formula & symmetry & method & Debye temperature (elastic) [K] \\
\hline
SnHf3Zn4O12 & P-1 & MACE-MPA-0 (machine-learned potential) & 474.4 \\
Ca2Sr5 & C2/m & GGA-PBEsol & 144.2 \\
Mo4Co2NbTa2 & C2/m & MACE-MPA-0 (machine-learned potential) & 352.2 \\
BiSc5 & Cmmm & GGA-PBEsol & 278.5 \\
MgGeN2 & P21/c & GGA-PBEsol & 574.1 \\
Ni2Mn3Cr & Amm2 & MACE-MPA-0 (machine-learned potential) & 324.1 \\
In2MgSeSTe2 & P1 & r²SCAN & 186.2 \\
Rb2GeClBr3 & Immm & GGA-PBEsol & 157.6 \\
Bi3La7N2 & Cmmm & GGA-PBEsol & 216.6 \\
AlAgSSe & Cc & r²SCAN & 244.8 \\
HfCu2Rb2Te4 & C222 & GGA-PBEsol & 169.0 \\
ZnY3 & Cmmm & r²SCAN & 253.3 \\
La2AsTe & P4/mmm & GGA-PBEsol & 249.4 \\
Ca2Cu3O5 & Cmmm & GGA-PBEsol & 476.0 \\
FeNb8 & Fmmm & GGA-PBEsol & 309.3 \\
In4PdLa & Cmcm & GGA-PBEsol & 231.2 \\
In2LiSr3 & P2/m & r²SCAN & 197.8 \\
Pd4CaSr3P4 & Pmm2 & MACE-MPA-0 (machine-learned potential) & 293.2 \\
Cu2YSi2 & Fmmm & HSE & 494.4 \\
Zr4CoNi & Cmme & MACE-MPA-0 (machine-learned potential) & 252.8 \\
Sn5BiSe6 & C2/m & GGA-PBEsol & 175.7 \\
CoTi3Zr3S2 & P-62m & GGA-PBEsol & 482.0 \\
SnGe3STeSe2 & Pm & GGA-PBEsol & 254.1 \\
Y2PdCuAl4 & Amm2 & GGA-PBEsol & 425.3 \\